Calculated properties

* HgCd3Se4 in No. 12: r²SCAN magnetic moment 0.0 μB per atom